## Ti2Ni (Fd-3m)
r2SCAN meta-GGA results
energy of formation: -0.28 eV per atom
observed: formation enthalpy -20 kcal/mol, or -0.289 eV/atom (298 K)

## Nb4SiTe4 (Pbam)
r2SCAN+rVV10 results
energy of formation: -0.71 eV per atom

## ZnZr8N4 (I4/m)
r2SCAN meta-GGA results
energy of formation: -1.25 eV per atom

## K3Au3Sb2 (R-3m)
r2SCAN meta-GGA results
energy of formation: -0.55 eV per atom